DFT results

Mo2 S3 Se3 Sn1 in No. 156 by LDA (remark: doubtful: it includes the strain energy of another functional's geometry) => heat of formation -0.5 eV per atom